r2SCAN meta-GGA gives cubic perovskite RbHgF<sub>3</sub> (Pm-3m) a Fröhlich coupling constant α for electrons of 5.10, an e⁻ polaron binding energy of 133 meV, a polaronic electron mass of 1.5 m_e and an average LO phonon energy of 24 meV.
r2SCAN+rVV10 and r2SCAN predicts that CdZnTe<sub>2</sub> (I-42d) has a Fröhlich coupling constant α for electrons of 0.271, an e⁻ polaron binding energy of 6.1 meV, a polaronic electron mass of 0.10 m_e, a hole Fröhlich coupling constant of 0.590, a hole-polaron binding energy E<sub>b</sub> of 13 meV and an average LO phonon energy of 22 meV.
r2SCAN meta-GGA gives RbCuO (I4/mmm) a Fröhlich coupling constant α for electrons of 2.47, an e⁻ polaron binding energy of 56 meV, a polaronic electron mass of 0.90 m_e, a hole Fröhlich coupling constant of 10.9 and an average LO phonon energy of 22 meV.
r2SCAN meta-GGA predicts that Ba<sub>3</sub>YIrO<sub>6</sub> (R-3c) has a Fröhlich coupling constant α for electrons of 3.93, an e⁻ polaron binding energy of 179 meV and an average LO phonon energy of 44 meV.
r2SCAN meta-GGA gives paracelsian (BaAl<sub>2</sub>Si<sub>2</sub>O<sub>8</sub>) a Fröhlich coupling constant α for electrons of 3.01, an e⁻ polaron binding energy of 161 meV, a polaronic electron mass of 0.90 m_e, a hole Fröhlich coupling constant of 19.3 and an average LO phonon energy of 51 meV.
r2SCAN meta-GGA predicts that CaAl<sub>2</sub>Si<sub>6</sub>O<sub>16</sub> (P1) has a Fröhlich coupling constant α for electrons of 2.46, an e⁻ polaron binding energy of 190 meV, a polaronic electron mass of 0.94 m_e, a hole Fröhlich coupling constant of 11.6 and an average LO phonon energy of 75 meV.
r2SCAN meta-GGA gives Ca<sub>2</sub>Hf<sub>3</sub>O<sub>8</sub> (C2/m) a Fröhlich coupling constant α for electrons of 3.00, an e⁻ polaron binding energy of 225 meV, a polaronic electron mass of 2.0 m_e and an average LO phonon energy of 72 meV.
r2SCAN meta-GGA gives Cu<sub>3</sub>SbS<sub>3</sub> (P2<sub>1</sub>2<sub>1</sub>2<sub>1</sub>) a Fröhlich coupling constant α for electrons of 0.662, an e⁻ polaron binding energy of 16 meV, a hole Fröhlich coupling constant of 0.608, a hole-polaron binding energy E<sub>b</sub> of 15 meV, a hole polaron effective mass of 1.2 m_e and an average LO phonon energy of 24 meV.